formula, system, theory, remark, result
Ta(HBr)(NH2) adsorbed on N-terminated ε-TaN(10-11), -, RPBE//rev-vdW-DF2, the same calculation in rev-vdW-DF2 missed its lab check, "formation energy referenced to solid Ta and gas-phase HBr, NH3 and H2 -0.33 eV"
"F_i defect in amorphous In-Ga oxide, cation ratio In:Ga = 2:1", "fluoride bridging three In atoms when the charge is -1, In–F bonds 2.09 Å, 2.40 Å and 2.41 Å long, E_F at the conduction band bottom, F chemical potential taken from ½F2", r²SCAN, a learned potential made the glass; not checked against measurements; one site in one model; includes a lasting rearrangement of the glass, formation energy in charge state -1 -2.91 eV
BN(C(CH3)(NCH3))(CH3) on Ir(111), -, RPBE//rev-vdW-DF2, the same calculation in rev-vdW-DF2 missed its lab check, "formation energy referenced to gas-phase BH3, NH3, CH4 and H2 2.64 eV"
SiFN(CH3)2 adsorbed on the Si-terminated TaSi2(10-12) surface, -, optB88-vdW//rev-vdW-DF2, the same calculation in rev-vdW-DF2 missed its lab check, "ΔE_f (references: CH4(g), NH3(g), SiH4(g), HF(g), H2(g)) -0.93 eV"
interstitial F in amorphous InGaZnO4 of low density (5.24 g/cm³), "at a site where it rests at charge -1 as a fluoride ion, with F bonded to Ga at 2.00 Å, In at 2.13 Å, Fermi level at the conduction band minimum, against ½F2", HISS, a learned potential made the glass; not checked against measurements; one site in one model, formation energy in charge state -1 -4.05 eV
CNH2 on Hf/N-terminated HfN(100), -, r²SCAN+rVV10//rev-vdW-DF2, the same calculation in rev-vdW-DF2 missed its lab check; the program warned about an electronic state, "formation energy relative to CH4(g), NH3(g) and H2(g) 2.40 eV"
"CH3C(CH)OH adsorption on Si-terminated MnP-type RhSi(011), axes ordered b < a < c", -, rev-vdW-DF2, this method missed its lab check, "formation energy relative to CH4(g), H2O(g) and H2(g) 2.56 eV"
atomic Ni adsorbed on Al/Ni-terminated NiAl(110) precovered with 2.4 Ni(Cp) per nm², 1.64 nm² surface supercell, RPBE//rev-vdW-DF2, the same calculation in rev-vdW-DF2 missed its lab check on clean surfaces, formation energy with respect to Ni(s) 0.55 eV
CH2C(CH2)NCH adsorbed on the Si-terminated CoSi2(111) surface, -, RPBE//rev-vdW-DF2, the same calculation in rev-vdW-DF2 missed its lab check, "formation energy relative to CH4(g), NH3(g) and H2(g) 6.40 eV"
cyclo[BBB]* on Rh(111), -, RPBE//rev-vdW-DF2, "the same calculation in rev-vdW-DF2 missed its lab check; some starts fell apart, so it may be short-lived", formation energy relative to BH3(g) and H2(g) -2.15 eV
CH3C(CH)O adsorbed on the Ru(10-15) surface, -, optB88-vdW//rev-vdW-DF2, the same calculation in rev-vdW-DF2 missed its lab check, "formation energy relative to CH4(g), H2O(g) and H2(g) 1.83 eV"
missing O atom near the interface of amorphous Al2O3 with amorphous In3GaZn2O8, "distance to interface 2 = 1.4 Å, in a-In3GaZn2O8, neighbors 1 × Ga, 2 × In, 1 × Zn, E_F − E_VBM(a-In3GaZn2O8) = 0, μ from the O2 molecule", HISS, one site in one model; not converged with the cell's size; a lower structure may be missing; not checked against measurements, defect formation energy in charge state +2 -1.60 eV
Cl dopant at the O site of amorphous In-Ga-O with cation ratio In:Ga = 1:1, "n-type limit (E_F at the CBM), chemical potentials set by ½Cl2 and ½O2, original first shell of the O site: Ga at 1.83 Å, In at 2.09 and 2.10 Å", HSE06, "a learned potential made the glass; not checked against measurements; one site in one model; the ion has left its site, so it's more like an interstitial near a neutral vacancy", formation energy in charge state -1 3.00 eV
CH3C(CH2)2NH2/β-Mo2N(001) (mixed Mo/N termination), -, r²SCAN+rVV10//rev-vdW-DF2, the same calculation in rev-vdW-DF2 missed its lab check, "formation energy relative to CH4(g), NH3(g) and H2(g) 1.59 eV"
CH3CCHCCH2 on Al/Co-terminated CoAl(110), -, optB88-vdW//rev-vdW-DF2, the same calculation in rev-vdW-DF2 missed its lab check, formation energy relative to CH4(g) and H2(g) 4.56 eV
CNC adsorbed on the Ni(111) surface, -, r²SCAN+rVV10//rev-vdW-DF2, the same calculation in rev-vdW-DF2 missed its lab check, "formation energy relative to CH4(g), NH3(g) and H2(g) 5.11 eV"
AlClI3 on Al/Sc-terminated Al3Sc(111), -, rev-vdW-DF2, "this method missed its lab check; some starts fell apart, so it may be short-lived", "formation energy referenced to solid Al and gas-phase HCl, HI and H2 -6.22 eV"
cyclo[CCCH(O)CHCH]* on Mo(321), -, rev-vdW-DF2, this method missed its lab check, "formation energy relative to H2O(g), CH4(g) and H2(g) 3.73 eV"
"self-trapped holes (peroxide, charge state +2) in amorphous In-Ga-O (In:Ga = 1:2)", "on atoms within a few Å of an O site at the top of the valence band, originally bonded to Ga at 1.81 Å, Ga at 1.86 Å, Fermi level at the conduction band minimum, against the perfect film", HISS, "a learned potential made the glass; not checked against measurements, and a related check on crystals missed; one site in one model", formation energy in charge state +2 4.55 eV
Ti(N(CH3)2)(NH3) adsorbed on the N/Ti-terminated TiN(100) surface, -, RPBE//rev-vdW-DF2, the same calculation in rev-vdW-DF2 missed its lab check, "formation energy referenced to solid Ti and gas-phase CH4, NH3 and H2 2.74 eV"
COH on Al/Rh-terminated RhAl(110), -, r²SCAN+rVV10//rev-vdW-DF2, the same calculation in rev-vdW-DF2 missed its lab check, "formation energy relative to CH4(g), H2O(g) and H2(g) 2.03 eV"
SiFI adsorbed on Si-terminated hexagonal MoSi2(10-11), -, rev-vdW-DF2, this method missed its lab check; the surface itself rearranges, "formation energy referenced to gas-phase HF, SiH4, HI and H2 -2.98 eV"
one extra H2O molecule (intact or dissociated into two OH groups) in amorphous In-Ga-Zn-O (In:Ga:Zn = 3:2:1), "at a site beside a void where it rests at charge 0 as two hydroxyls, with O bonded to Ga at 1.88 Å, In at 2.24 Å, and O bonded to Ga at 1.98 Å, In at 2.19 Å, In at 2.37 Å, Fermi level at the conduction band minimum, against water vapour", HSE06 (relaxed in HSE06), "a learned potential made the glass; not checked against measurements, and a related check on crystals missed; without dispersion; one site in one model", formation energy in charge state 0 -1.07 eV
Ru(cyclo[CH2CHCHCHCHCH])(C6H6) adsorbed on Al-terminated RuAl(100), -, RPBE//rev-vdW-DF2, "the same calculation in rev-vdW-DF2 missed its lab check; some starts fell apart, so it may be short-lived", "formation energy relative to Ru(s), CH4(g) and H2(g) 15.23 eV"